Task: estimate the DFT-LDA result for the aluminum telluride AlTe in R3̄m, no. 166.
Answer: total energy with respect to the R3m structure 3.35 meV atom⁻¹

Task: estimate the r²SCAN result for the barium calcium oxide Ba₂CaO₃ in C2/c, no. 15.
Answer: static k value 22.3